Compound & Space group & Functional & Remark & Mixing energy relative to Ba$_{4}$SSe$_{3}$ and Sr$_{4}$SSe$_{3}$ in the Pmmm structure [meV/atom] \\
\hline
SrBa$_{3}$SSe$_{3}$ & No. 47 & HSE & doubtful: it includes the strain energy of another functional's geometry & 9.761 \\